DFT results

gaseous SiClBr2I, name: dibromochloroiodosilane by ωB97M-V//ωB97X-D3(BJ) -> contribution of iodine 5p atomic orbitals to the molecular orbital that loses an electron on vertical ionization 83 %, contribution of bromine 4p atomic orbitals to the molecular orbital that loses an electron on vertical ionization 16 %, RMS radius of the orbital vacated by vertical ionization 2.0 angstrom